AuBa<sub>2</sub>Si(11-20) slab in R3m, rhombohedral, 4.4 Å thick by PET-MAD-S 1.6 (machine-learned potential) → specific surface energy 0.6 J/m2
AgSr<sub>2</sub>(101) slab in I4/mcm, tetragonal, 13.2 Å thick by DFT-HSE06 (remark: doubtful: it includes the strain energy of another functional's geometry) → specific surface energy 0.4 J/m2
Sc2NiIn2Sn4 in Cmmm, (100) surface, 6.3 Å film by DFT (LDA) (remark: doubtful: it includes the strain energy of another functional's geometry) → specific surface energy 1.2 J/m2
ordered Hf<sub>1.5</sub>Zr<sub>0.5</sub>Rh(110) slab in P4/mmm, tetragonal, 9.2 Å thick by DFT (LDA) (remark: doubtful: it includes the strain energy of another functional's geometry) → specific surface energy 1.9 J/m2
potassium hexafluoronickelate (K<sub>2</sub>NiF<sub>6</sub>) in Fm-3m, cubic, (111) surface, 14.0 Å thick by DFT-r2SCAN → specific surface energy 0.2 J/m2
cobaltite (cobalt arsenic sulfide), (010) surface, 16.5 Å thick by DFT-PBEsol → specific surface energy 1.5 J/m2
Sn<sub>6</sub>AuCo(10-10) slab in R-3, rhombohedral, 9.1 Å thick by HSEsol (remark: doubtful: it includes the strain energy of another functional's geometry) → specific surface energy 0.6 J/m2
NiIrY<sub>2</sub>(100) slab in P2<sub>1</sub>/m, monoclinic, 15.6 Å thick by HSE12+SOC (remark: doubtful: it includes the strain energy of another functional's geometry) → specific surface energy 1.0 J/m2
LuCuO3 in Pnma, (100) surface, 9.1 Å film by MACE-MPA-0 (machine-learned potential) → specific surface energy 0.9 J/m2
Pt<sub>2</sub>FeV(100) slab in Pmmn, orthorhombic, 4.3 Å thick by DFT-PBEsol (remark: doubtful) → specific surface energy 2.2 J/m2
SnCuSb(110) slab in F-43m, cubic, 4.6 Å thick by DFT-r2SCAN → specific surface energy 0.4 J/m2
Co<sub>2</sub>GdB<sub>2</sub>(101) slab in I4/mmm, tetragonal, 9.9 Å thick by DFT-PBEsol → specific surface energy 2.7 J/m2